Computed values

[GGA-PBEsol] IrNiCuAl₃ [P4mm]: cell volume per atom = 12.7 Å3/atom
[PET-OMAD-S (machine-learned potential)] Y₃PbC [Pm-3m]: modulus of rigidity (Hill average) = 63.24 GPa, Young's modulus E in the Hill approximation = 149.7 GPa, C11 = 180.1 GPa, C12 = 28.22 GPa, C44 = 55.94 GPa, Poisson's ratio (Hill) = 0.184
[MACE-MPA-0 (machine-learned potential)] Sr₄ZnO₅ [I4/mmm]: cell volume per atom = 16.4 Å3/atom
[vdW-DF3-opt2] RbBiSTe [R3m]: computed E_gap = 1.33 eV
[r²SCAN] CsErS₂ [R-3m], ε_biax = +1.2% in the (0001) plane: cell volume per atom = 29.2 Å3/atom
[r²SCAN] Al₃ScO₆ [R-3] (remark: without LO-TO splitting): top zone-centre optical mode = 810 cm-1
[rev-vdW-DF2] Al₂Ga₂TeSe₂S [Pm]: computed E_gap = 1.14 eV
[HSE06] PbAg₂SiSTe₃ [Cm]: wavenumber of the lowest-lying optical phonon at the Brillouin zone centre (negative if imaginary) = 14.40 cm-1
[HSE06] LiFeF4 [Cmmm], +1.6% uniaxial strain along [100], other dimensions held: computed E_gap = 4.62 eV
[GGA-PBEsol] SrBeSbH [P3m1], +3% [0001] uniaxial strain: ΔE vs. the undeformed cell = 3.496 meV atom⁻¹, uniaxial tensile stress (negative in compression) = 2.056 GPa
[vdW-DF-cx] SrAg2Au [R3m]: average DOS within approximately ±0.2 eV of the Fermi level = 0.319 states/eV per atom, mean magnitude of the group velocity on the Fermi surface = 8.321 10⁵ m/s
[GGA-PBEsol] CsVBr₆ [C2/m], using the CsVCl₆ cell parameters (remark: without LO-TO splitting): top zone-centre optical mode = 220 cm-1
[r2SCANh] BaMg₃Te₄ [Pm-3m]: computed Eg^dir = 0.774 eV
[HSE06+D3(BJ)] β-SeO2 [Pmc21], -0.8% biaxial strain in the (001) plane: computed E_gap = 5.38 eV
[LDA] MgCd2STe2 [P3m1]: computed E_gap = 0.75 eV
[B1WC] wolframite nickel tungstate, ε_biax = -0.75% in the (010) plane (remark: not the ground state): total magnetic moment per atom = 0.33 Bohr magnetons per atom
[PET-MAD-S 1.6+D3(BJ) (machine-learned potential)] ZrSSe [P3m1]: cell volume per atom = 24.1 Å3/atom
[SevenNet-0 (machine-learned potential)] LiCdAlS3 [Cm]: cell volume per atom = 21.8 Å3/atom
[GGA-PBEsol] CdPbSSe [P3m1]: directionally averaged hole effective mass (harmonic mean) = 0.949 m_0
[r²SCAN] Ti₄Pt₄Pb₃Si [Pmm2]: wavenumber of the lowest-lying optical phonon at the Brillouin zone centre (negative if imaginary) = 62.29 cm-1, average lattice thermal conductivity at 300 K = 7.880 W/m-K, direction-averaged lattice contribution to the thermal conductivity at 300 K with every element isotopically pure = 7.918 W/m-K
[HISS] Sr₃LaFe₄C₄ [I4mm], using the Ca₃LaFe₄C₄ cell parameters: average DOS within approximately ±0.4 eV of the Fermi level = 0.361 states/eV per atom
[r2SCAN-L] TaMoIr₂ [Cmmm]: average DOS within approximately ±0.2 eV of the Fermi level = 0.758 states/eV per atom, mean magnitude of the group velocity on the Fermi surface = 5.165 10⁵ m/s
[B3PW91] monoclinic gallium oxide, ε_biax = -2.4% in the (100) plane: computed E_gap = 4.54 eV [measured: unstrained Ga2O3 (β, C2/m): band gap 4.8 eV (298 K)]
[HSE06] Li2HgSnSeTe3 [Cm], +0.8% uniaxial strain along [010]: computed Eg^dir = 1.228 eV, ΔE vs. the undeformed cell = 0.274 meV atom⁻¹, uniaxial tensile stress (negative in compression) = 0.351 GPa